Computed values

HISS predicts that Ti8ZnSb2 (001) in C2/m, #12 (19.1 Å film) has a calculated electronic band gap of 0.00 eV.
HSE06 hybrid DFT gives W2Fe3P (10-10) in P6_3/mmc, #194 (12.3 Å film) (remark: doubtful: it includes the strain energy of another functional's geometry) an E_surf of 2.94 J m⁻².
r2SCAN meta-GGA predicts that Mn5Si (10-10) in P-62m, #189 (3.7 Å film) (remark: doubtful: the cell isn't fully relaxed) has a calculated electronic band gap of 0.00 eV.
HISS gives Al2NP (110) in Pmc2_1, #26 (9.0 Å film) a calculated min. direct gap of 3.150 eV.
SG4 predicts that a (001) surface slab of LaRuSn (about 10 Å thick (on the ordered crystal's own axes), with Lu for the outermost La) has an electron work function of 3.23 eV.
DFT (PBEsol) predicts that a neutral Rh vacancy (site 3 of 4) in Mn2Rh9Cu in P4/mmm, #123 (48-atom cell) has an electronic density of states near the Fermi level (within about 0.4 eV) of 1.240 states/eV per atom, an electron spin polarization in an energy window around EF of 25.53 % and a maximum site-projected spin moment of 2.600 Bohr magnetons.
HSE06 hybrid DFT predicts that YGa5Al in P4/mmm, #123 has an electronic density of states near the Fermi level (within about 0.4 eV) of 0.333 states/eV per atom.
DFT (PBEsol) gives a (11-20) surface slab of PtFeO2 (about 8 Å thick (on the ordered crystal's own axes), with Co for the outermost Fe) an average distance from each atom to its closest neighbor of 1.913 angstrom, an out-of-plane distance between the outermost atoms of 7.063 angstrom and a nearest-neighbour distance from a substitution site to the rest of the slab of 1.876 angstrom.
DFT (PBEsol) gives substitutional P on the Se site in a sheet of MoSSe (1 in 12) a valence band maximum below the vacuum level of 5.57 eV.
r2SCAN meta-GGA gives substitutional Hg on the Al site (site 2 of 6) in YInAl6N8 in Pm, #6 (1 in 12) a net spin magnetic moment per cell of 1 Bohr magnetons and a maximum site-projected spin moment of 0.296 Bohr magnetons.
r2SCAN meta-GGA predicts that In substituting for Ge in Sr2Ir2GaGe in P4mm (1 in 4) has a substitution energy of 0.81 eV.
r2SCAN meta-GGA gives TiSi2C3 in Imm2, #44 a calculated largest Eg near the Fermi energy of 1.272 eV and a calculated highest occupied to lowest unoccupied eigenvalue gap of 1.272 eV.
PET-OMat-S (machine-learned potential) predicts that neutral Li in an interstitial position in MgHgTe2 in P-4m2, #115 (32-atom cell, from the pure elements) has an E_f of -0.91 eV.
r²SCAN+rVV10 gives substitutional As on the Co site in L10 CoPt in P4/mmm, #123 (1 in 16) a maximum site-projected spin moment of 2.211 Bohr magnetons.
DFT (PBEsol) predicts that MnFe7 (100) in I4/mmm, #139 (3.9 Å film) (remark: doubtful) has an average distance from each atom to its closest neighbor of 2.356 angstrom, a slab thickness between the outermost nuclei of 2.246 angstrom and a smallest interatomic separation of 2.332 angstrom.
SCAN+rVV10 gives CuAl5 in P4/mmm, #123 an electronic density of states near the Fermi level (within about 0.4 eV) of 0.339 states/eV per atom.
PBEsol+DMFT predicts that KAgRuF6 in P312 has a maximum long-time d-shell magnetic moment in the paramagnetic phase of 1.872 Bohr magnetons and a highest instantaneous on-site magnetic moment of the d electrons of 2.082 Bohr magnetons.
r²SCAN+D3(BJ)-ATM gives Ti2Pt2S6TeSe in P1, #1 a ΔHf of -0.95 eV per atom.
HISS+SOC predicts that Zn3SSe2 in I-4m2, #119 has a calculated min. direct gap of 2.893 eV.
optB88-vdW predicts that In2HfCl2Br4 (110) in C2/m, #12 (11.7 Å film) has a valence band maximum below the vacuum level of 6.73 eV.
r²SCAN+rVV10 gives Sc3AlO6 in Cmc2_1, #36 a calculated largest Eg near the Fermi energy of 4.691 eV and a calculated highest occupied to lowest unoccupied eigenvalue gap of 4.691 eV.
HSE06 hybrid DFT gives the (100) surface of CoIn2 in Fddd (3.9 Å film) (remark: doubtful: it includes the strain energy of another functional's geometry) an E_surf of 0.32 J m⁻².
PET-MAD-S 1.6 (machine-learned potential) predicts that YZnSn2 in P4/nmm, #129 has a ΔHf of -0.50 eV per atom.
N12 gives SrAg2Te2 (10-11) in P-3m1, #164 (7.1 Å film) a valence band maximum below the vacuum level of 4.20 eV.
r2SCAN meta-GGA gives a neutral Mn-on-Fe antisite in Mn2FeSn in F-43m (32-atom cell) an electronic density of states near the Fermi level (within about 0.4 eV) of 0.815 states/eV per atom, an electron spin polarization in an energy window around EF of -51.61 %, a net spin magnetic moment per cell of 76.05 Bohr magnetons and a maximum site-projected spin moment of 3.656 Bohr magnetons.
r²SCAN+D3(BJ)-ATM gives a neutral F vacancy (4-fold site) in CsRbTeF6 in P3, #143 (27-atom cell) a net spin magnetic moment per cell of 1 Bohr magnetons and a maximum site-projected spin moment of 0.233 Bohr magnetons.
MS-PBEl gives substitutional S on the O site (site 1 of 4) in Mg7ZnO8 in Pmmm, #47 (1 in 16) a calculated largest Eg near the Fermi energy of 3.832 eV and a calculated highest occupied to lowest unoccupied eigenvalue gap of 3.832 eV.
rVV10 predicts that Si substituting for As in SbAsTe3 in Pnma (1 in 8) has a calculated highest occupied to lowest unoccupied eigenvalue gap of 0.000 eV.
HSE06 hybrid DFT predicts that substitutional S on the C site in Ta4NbC4 in I4/m, #87 (1 in 16) (remark: doubtful: it includes the strain energy of another functional's geometry) has a substitution energy of 1.79 eV.
r2SCAN meta-GGA gives Cu8In6Sn6Bi3Sb in Pm, #6 a V/N of 22.5 Å³/atom.
r2SCAN meta-GGA predicts that a neutral Nb vacancy (site 2 of 4) in Nb15In in Pm-3m, #221 (32-atom cell) has an average outward displacement of the defect's nearest neighbors of -0.113 angstrom and a maximum host-atom displacement of 0.129 angstrom.
r²SCAN+rVV10 gives substitutional Mg on the In site in a sheet of InGaSeTe (1 in 9) a calculated largest Eg near the Fermi energy of 0.847 eV and a calculated highest occupied to lowest unoccupied eigenvalue gap of 0.000 eV.